Calculated properties

* the Σ17 (223)[1-10] symmetric tilt grain boundary in rock-salt ZrN: RPBE (remark: not checked against measurements; the cut leaves faces that lie above the crystal's plain ones) interfacial work of separation 2.79 J/m^2
* Σ21 (4-21)[11-2] symmetric tilt grain boundary in rock-salt TiN: RPBE (remark: not checked against measurements) interfacial work of separation 2.11 J/m^2
* twin boundary on (123) in the C54 phase of TiSi2, with a the shortest axis and c the longest: DFT (r2SCAN) (remark: not checked against measurements; a lower structure may exist) interfacial work of separation 2.59 J/m^2
* the Σ3 (55-1)/(117)[1-10] asymmetric tilt grain boundary in CsCl-type NiAl: DFT (r2SCAN) (remark: not checked against measurements; a lower structure may exist) interfacial work of separation 3.71 J/m^2
* Σ33 (441)[1-10] CSL symmetric tilt grain boundary in Au (fcc): DFT (r2SCAN) (remark: not checked against measurements) interfacial work of separation 1.64 J/m^2
* (30-31)[1-210] symmetric tilt grain boundary in AlB2-type TiB2: RPBE (remark: not checked against measurements) interfacial work of separation 5.12 J/m^2
* the Σ5 (110)/(7-10)[001] asymmetric tilt grain boundary in bcc Mo: DFT (PBEsol) (remark: not checked against measurements) interfacial work of separation 4.52 J/m^2
* (310) twin boundary in MnP-type NiSi: RPBE (remark: not checked against measurements) interfacial work of separation 2.71 J/m^2